Computed values

According to r2SCAN, CaLa4Au5 in P4/mmm has a mean Bader basin volume (Ca) of 14.6 Å³, a mean Bader basin volume (La) of 22.5 Å³ and a mean Bader basin volume (Au) of 31.7 Å³.
At the r2SCAN level, tetragonal TaFe$_{4}$Ni$_{15}$ in P4/mmm shows a mean Bader basin volume (Ta) of 12.1 Å³, a mean Bader basin volume (Fe) of 10.2 Å³ and a mean Bader basin volume (Ni) of 11.3 Å³.
At the r2SCAN level, rhombohedral Cr$_{4}$SnSe$_{8}$ in R$\bar{3}$m shows a mean Bader basin volume (Cr) of 10.6 Å³, a mean Bader basin volume (Sn) of 20.1 Å³ and a mean Bader basin volume (Se) of 29.7 Å³.
According to r2SCAN, tetragonal Mg$_{5}$Rh$_{2}$Ir in I4/mmm has a mean Bader basin volume (Mg) of 5.8 Å³, a mean Bader basin volume (Rh) of 30.6 Å³ and a mean Bader basin volume (Ir) of 35.1 Å³.
At the r2SCAN level, orthorhombic MoRhCu in Imm2 shows a mean Bader basin volume (Mo) of 13.6 Å³, a mean Bader basin volume (Rh) of 15.6 Å³ and a mean Bader basin volume (Cu) of 11.5 Å³.
At the r2SCAN level, orthorhombic Ca$_{2}$Cu$_{5}$Ga$_{4}$ in Fmmm shows a mean Bader basin volume (Ca) of 14.1 Å³, a mean Bader basin volume (Cu) of 17.2 Å³ and a mean Bader basin volume (Ga) of 18.3 Å³.
According to r²SCAN+rVV10, monoclinic RbKMoS$_{4}$ in P2$_{1}$/m has a mean Bader basin volume (Rb) of 27.8 Å³, a mean Bader basin volume (K) of 20.7 Å³, a mean Bader basin volume (Mo) of 14.4 Å³ and a mean Bader basin volume (S) of 34.0 Å³.
According to r2SCAN, orthorhombic V$_{12}$NiPt$_{3}$ in Pmmm has a mean Bader basin volume (V) of 11.0 Å³, a mean Bader basin volume (Ni) of 16.4 Å³ and a mean Bader basin volume (Pt) of 22.3 Å³.
At the r2SCAN level, monoclinic La$_{3}$Fe$_{2}$C$_{6}$ in P2$_{1}$/m shows a mean Bader basin volume (La) of 21.0 Å³, a mean Bader basin volume (Fe) of 13.9 Å³ and a mean Bader basin volume (C) of 12.4 Å³.
According to r2SCAN, InTaO4 in C2/m has a mean Bader basin volume (In) of 12.4 Å³, a mean Bader basin volume (Ta) of 9.6 Å³ and a mean Bader basin volume (O) of 15.4 Å³.
According to r²SCAN+rVV10, rhombohedral Na$_{3}$PbIn$_{3}$Br$_{8}$ in R$\bar{3}$m has a mean Bader basin volume (Na) of 9.7 Å³, a mean Bader basin volume (Pb) of 25.0 Å³, a mean Bader basin volume (In) of 31.5 Å³ and a mean Bader basin volume (Br) of 40.7 Å³.
At the r2SCAN level, tetragonal La$_{2}$MgPt$_{4}$Sb$_{3}$ in P$\bar{4}$m2 shows a mean Bader basin volume (La) of 22.8 Å³, a mean Bader basin volume (Mg) of 6.3 Å³, a mean Bader basin volume (Pt) of 26.4 Å³ and a mean Bader basin volume (Sb) of 21.9 Å³.
According to r2SCAN, ZrFePt2 in I4/mmm, tetragonal has a mean Bader basin volume (Zr) of 12.0 Å³, a mean Bader basin volume (Fe) of 12.0 Å³ and a mean Bader basin volume (Pt) of 19.7 Å³.
According to r2SCAN, tetragonal Hf$_{2}$ZrFe$_{3}$ in P4/mmm has a mean Bader basin volume (Hf) of 14.0 Å³, a mean Bader basin volume (Zr) of 14.0 Å³ and a mean Bader basin volume (Fe) of 17.2 Å³.
At the r²SCAN+rVV10 level, PaO2Cl in Cmcm shows a mean Bader basin volume (Pa) of 16.2 Å³, a mean Bader basin volume (O) of 15.1 Å³ and a mean Bader basin volume (Cl) of 31.7 Å³.
At the r2SCAN level, Mg6ZnSn in Amm2 shows a mean Bader basin volume (Mg) of 10.1 Å³, a mean Bader basin volume (Zn) of 37.1 Å³ and a mean Bader basin volume (Sn) of 48.8 Å³.
At the r2SCAN level, monoclinic Bi$_{2}$Ti$_{4}$O$_{11}$ in C2/m shows a mean Bader basin volume (Bi) of 18.8 Å³, a mean Bader basin volume (Ti) of 6.9 Å³ and a mean Bader basin volume (O) of 12.9 Å³.
According to r²SCAN+U, rhombohedral K$_{2}$NpW$_{3}$O$_{12}$ in R$\bar{3}$m has a mean Bader basin volume (K) of 23.5 Å³, a mean Bader basin volume (Np) of 16.6 Å³, a mean Bader basin volume (W) of 8.5 Å³ and a mean Bader basin volume (O) of 16.0 Å³.
According to r2SCAN, rhombohedral CoIr in R$\bar{3}$m has a mean Bader basin volume (Co) of 10.2 Å³ and a mean Bader basin volume (Ir) of 15.4 Å³.
According to r2SCAN, HfZr2Ni2 in P4/mbm has a mean Bader basin volume (Hf) of 19.5 Å³, a mean Bader basin volume (Zr) of 15.1 Å³ and a mean Bader basin volume (Ni) of 19.1 Å³.
At the r²SCAN+rVV10 level, triclinic Rb$_{2}$PbRhCl$_{8}$ in P$\bar{1}$ shows a mean Bader basin volume (Rb) of 27.4 Å³, a mean Bader basin volume (Pb) of 22.1 Å³, a mean Bader basin volume (Rh) of 13.1 Å³ and a mean Bader basin volume (Cl) of 31.1 Å³.
According to r2SCAN, trigonal Ti$_{4}$CAs$_{2}$N in P$\bar{3}$m1 has a mean Bader basin volume (Ti) of 9.0 Å³, a mean Bader basin volume (C) of 13.8 Å³, a mean Bader basin volume (As) of 21.1 Å³ and a mean Bader basin volume (N) of 12.3 Å³.
According to r2SCAN, orthorhombic Mg$_{8}$PdSn$_{2}$ in Immm has a mean Bader basin volume (Mg) of 8.4 Å³, a mean Bader basin volume (Pd) of 59.8 Å³ and a mean Bader basin volume (Sn) of 55.1 Å³.
According to r2SCAN, orthorhombic La$_{2}$WN$_{3}$ in Immm has a mean Bader basin volume (La) of 19.2 Å³, a mean Bader basin volume (W) of 15.7 Å³ and a mean Bader basin volume (N) of 13.8 Å³.
According to r²SCAN+U, triclinic BaV$_{3}$(BO$_{3}$)$_{4}$ in P1 has a mean Bader basin volume (Ba) of 20.9 Å³, a mean Bader basin volume (V) of 7.8 Å³, a mean Bader basin volume (B) of 1.5 Å³ and a mean Bader basin volume (O) of 13.3 Å³.
At the r²SCAN+rVV10 level, orthorhombic K$_{2}$FeSe$_{2}$ in Ibam shows a mean Bader basin volume (K) of 22.4 Å³, a mean Bader basin volume (Fe) of 13.6 Å³ and a mean Bader basin volume (Se) of 41.6 Å³.
According to r2SCAN, orthorhombic Ba$_{2}$OF$_{2}$ in Ibam has a mean Bader basin volume (Ba) of 27.3 Å³, a mean Bader basin volume (O) of 18.8 Å³ and a mean Bader basin volume (F) of 18.7 Å³.
According to r2SCAN, rhombohedral BaNi$_{6}$Ga$_{12}$ in R$\bar{3}$m has a mean Bader basin volume (Ba) of 25.3 Å³, a mean Bader basin volume (Ni) of 14.2 Å³ and a mean Bader basin volume (Ga) of 15.4 Å³.
At the r2SCAN level, monoclinic NaSrB$_{5}$O$_{9}$ in P2$_{1}$/c shows a mean Bader basin volume (Na) of 8.8 Å³, a mean Bader basin volume (Sr) of 17.3 Å³, a mean Bader basin volume (B) of 1.4 Å³ and a mean Bader basin volume (O) of 15.5 Å³.
According to r2SCAN, monoclinic Mg$_{2}$Ag$_{3}$ in C2/m has a mean Bader basin volume (Mg) of 6.5 Å³ and a mean Bader basin volume (Ag) of 25.3 Å³.
According to r2SCAN, orthorhombic ZrTa$_{14}$W in Cmmm has a mean Bader basin volume (Zr) of 14.5 Å³, a mean Bader basin volume (Ta) of 18.1 Å³ and a mean Bader basin volume (W) of 21.5 Å³.
According to r2SCAN, RhPd2Pt in P63/mmc has a mean Bader basin volume (Rh) of 14.4 Å³, a mean Bader basin volume (Pd) of 14.3 Å³ and a mean Bader basin volume (Pt) of 16.2 Å³.